We ran PBE+D3(BJ) on cubic WO2 (tungsten dioxide) [Fm-3m] and found that its electronic DOS in a window of about ±0.2 eV centered on the Fermi energy is 1.516 states/eV per atom, its mean Fermi velocity ⟨vF⟩ is 2.025 10⁵ m/s, its GH is 47.08 GPa, its E_VRH is 134.4 GPa and its energy difference ΔE with respect to the P63/mmc phase is 496.3 meV per atom.